LDA run on (Mg, Ti)-codoped w-GaN with Mg on 8.33% and Ti on 8.33% of cation sites, (0001) epitaxial film, -2% biaxial strain, alloy modeled by one Ga₄₀Mg₄Ti₄N₄₈ SQS (remark: not checked against measurements) finished: piezoelectric coupling coefficient kt^2 = 1.3 %
LDA run on wurtzite GaN containing 50 at.% erbium relative to total cations, zero external stress, random alloy modelled by one Ga₂₄Er₂₄N₄₈ SQS (remark: not checked against measurements) finished: piezoelectric coupling coefficient kt^2 = 20.9 %
r2SCAN run on (Sr, Sn)-codoped w-GaN with Sr on 4.17% and Sn on 4.17% of cation sites, zero external stress, random alloy modelled by one Ga₄₄Sr₂Sn₂N₄₈ SQS (remark: not checked against measurements) finished: piezoelectric coupling coefficient kt^2 = 1.7 %
PBEsol run on w-Al₀.₆₇Sc₀.₃₃N with Zn at 12.5% of the metal sites and charge-balancing vacancies at 4.17% of the N sites, zero external stress, random alloy modelled by one Al₂₆Sc₁₆Zn₆N₄₆ SQS (remark: the same calculation in r2SCAN+rVV10 missed its lab check) finished: piezoelectric coupling coefficient kt^2 = 23.4 %